{"formula": "ordered In0.5Ga0.5S", "sg": "P-6m2", "xc": "PBE+D3(BJ)", "lowest zone-centre optic mode frequency (negative when imaginary) [cm^-1]": 26.37}
{"formula": "FeCo2Pd", "sg": "Pmm2", "xc": "MACE-MPA-0 (machine-learned potential)", "mean atomic volume [A^3/atom]": 12.6}